| Crystal | Symmetry | System | Method | Result |
|---|---|---|---|---|
| Mg$_2$VO$_3$ | No. 8 | double counting: following, kelvin: 600 | r2SCAN+DMFT at 600 K, paramagnetic | calculated paramagnetic-phase band gap from dynamical mean-field theory 3.5 eV; maximum single-axis long-lived local moment of the paramagnetic phase from DMFT 2.90 μB; largest DMFT instantaneous on-site magnetic moment (z component) 2.97 μB |
| Ni23P6 | Fm-3m | double counting: fixed, bands: pbesol, kelvin: 600 | PBEsol+DMFT at 600 K with a fixed double counting, paramagnetic | calculated paramagnetic-phase band gap from dynamical mean-field theory 0.0 eV; DFT+DMFT mass enhancement factor 1.77; coefficient of the T-linear electronic heat capacity per formula unit in DMFT 102.5 mJ/(mol K²); maximum single-axis long-lived local moment of the paramagnetic phase from DMFT 0.63 μB; largest DMFT instantaneous on-site magnetic moment (z component) 1.06 μB |